Simulation summary

| formula | space group | system | theory | result |
|---|---|---|---|---|
| MgK4Cl6 | Im-3m, cubic | - | r2SCAN+rVV10 | crystallographic density Dx 1.93 g/cc; energy relative to the most stable decomposition products 65 meV per atom; atomisation energy per atom 3.45 eV/atom |
| LaRh6Si4 | P-6m2 | - | DFT-r2SCAN | ρph(300 K) along the best-conducting direction (r2SCAN, SOC-corrected where applicable) 18.72 μΩ·cm |
| mercury(I) tungstate | C2/c, monoclinic | - | phonons at Γ and the response to a field (r2SCAN+U) | static dielectric constant εs (AMSET input) 16.0; effective POP energy 32 meV |
| ZnMg3Te4 | I-42m, tetragonal | temperature: 300, grain: 20 | DFT-HSE06 | κL,c (300 K, BTE, HSE06) 12.01 W/(m·K) |
| AlGa3N4 | Cm, monoclinic | - | DFT-r2SCAN | cell volume per atom 11.1 Å³/atom |
| HgNbZrC | P6_3mc, hexagonal | - | DFT-r2SCAN | incompressibility 147 GPa |
| Bi3SnPt2 | R-3, rhombohedral | - | r2SCAN+rVV10 | formation enthalpy -0.28 eV/atom |
| HgMgSeS | P3m1, trigonal | temperature: 900, carriers: holes, doping: 19 | r2SCAN's bands with HSE06's correction to the gap (with spin-orbit coupling) | calculated energy gap including spin-orbit interaction 1.48 eV |